First-principles data

Calculations on Li₂HgSiS₂Se₂ (Ama2, no. 40) with r²SCAN yield a formation energy of -0.90 eV per atom.
With r²SCAN, we obtain for Ca₂ZnO₃ (calcium zinc oxide) (Immm, no. 71) a density of 4.334 g/cm³, a mean distance to the nearest neighbour of 2.240 Å, a lattice constant a of 3.251 Å, a lattice constant b of 4.703 Å, a lattice constant c of 9.702 Å and a mean distance from the Zn site to its 6 nearest neighbours of 2.251 Å.
With PBEsol, we obtain for Sn₃WN₆ (tin tungsten nitride) (Cmc2₁, no. 36) a theoretical smallest direct gap of 0.567 eV.
With r²SCAN, we obtain for Mg₄La₂PtLi intermetallic (Amm2, no. 38) a bulk modulus of 45 GPa.